{"formula": "Ga2AlNAs2", "sg": "Imm2", "case": "(100) face, film thickness 5.6 Å", "xc": "GGA-PBEsol", "vacuum work function [eV]": 4.72}